crystal  symmetry  system  functional  distance between lithium and its closest atom in the bulk, charge +1 [Å]  Löwdin charge of Li in the bulk, charge state +1 [e]
GaN  P63mc  interstitial Li at the threading edge (a-type) dislocation, Burgers vector 1/3⟨11-20⟩, line along [0001], glide plane (1-100), core structure: 8 ring, one defect per 10.4 Å of line  r²SCAN  1.95  0.83